Calculated properties

When Co4AgAuZn2 [P2_1/m] (2 + 2 superlattice) is calculated with PET-OMat-S (machine-learned potential), the average volume per atom is 13.5 Å³/atom.
We ran TASK on half-Heusler TiNiGe [F-43m] and found that its CBM effective mass is 0.93 mₑ.
We ran PBE0@PBE on a 2D sheet of BiSbSe2Te (two layers, parallel, Se over Te) and found that its ionisation energy is 5.75 eV.
When ZrSnS3Te [P2] (2 + 2 superlattice) is calculated with GGA-PBEsol, the CBM effective mass is 0.47 mₑ.